acac adsorbed on Rh(100), acac: acetylacetonate
functional: rev-vdW-DF2
d(C_ads–Rh_surf), shortest: 2.17 Å
d(O_ads–Rh_surf), shortest: 2.01 Å
longest C–C bond in the adsorbed species: 1.51 Å
d_C–O of the adsorbed species: 1.32 Å